First-principles data

r2SCAN predicts that a-LaO1.09N0.27/Si (remark: a learned potential made the glass; this method failed its lab check) has an insulator density of 5.848 g/cc and an electronic dielectric constant of the gate insulator of 4.735.
r2SCAN predicts that a-Ge0.9Zn0.1O1.9/GaN (remark: a learned potential made the glass) has an insulator density of 3.709 g/cc and an electronic dielectric constant of the gate insulator of 2.648.
r2SCAN predicts that a-La0.9B0.1O1.5/GaN (remark: a learned potential made the glass) has an insulator density of 5.810 g/cc and an electronic dielectric constant of the gate insulator of 3.988.
r2SCAN predicts that a-B0.9Y0.1O0.91N0.39/GaN (remark: a learned potential made the glass) has an insulator density of 2.223 g/cc and an electronic dielectric constant of the gate insulator of 2.643.
r2SCAN gives a-Y0.9La0.1O1.29N0.14/SiGe (remark: a learned potential made the glass; this method failed its lab check) an insulator density of 4.965 g/cc and an electronic dielectric constant of the gate insulator of 4.044.
r2SCAN gives a-Be0.9Si0.1O1.1/Si (remark: a learned potential made the glass; this method failed its lab check) an insulator density of 2.351 g/cc and an electronic dielectric constant of the gate insulator of 2.562.
r2SCAN gives amorphous Hf0.8Nb0.2O2.1 on 4H-SiC (remark: a learned potential made the glass) an insulator density of 7.514 g/cc and an electronic dielectric constant of the gate insulator of 4.025.
r2SCAN predicts that amorphous Si0.7Hf0.3O2 on Si (remark: a learned potential made the glass; this method failed its lab check) has an insulator density of 3.711 g/cc and an electronic dielectric constant of the gate insulator of 2.463.
r2SCAN gives a-Si0.8Hf0.2O2/4H-SiC (remark: a learned potential made the glass) an insulator density of 3.265 g/cc and an electronic dielectric constant of the gate insulator of 2.344.
r2SCAN predicts that a-Zr0.7Y0.3O1.85/Si (remark: a learned potential made the glass; this method failed its lab check) has an insulator density of 5.162 g/cc and an electronic dielectric constant of the gate insulator of 4.233.
r2SCAN gives amorphous Al0.5Ti0.5O1.5N0.17 on monolayer WSe2 (remark: a learned potential made the glass; this method failed its lab check) an insulator density of 3.185 g/cc and an electronic dielectric constant of the gate insulator of 3.924.
r2SCAN predicts that a-Zr0.8Sr0.2O1.1N0.47/GaN (remark: a learned potential made the glass) has an insulator density of 5.103 g/cc and an electronic dielectric constant of the gate insulator of 5.008.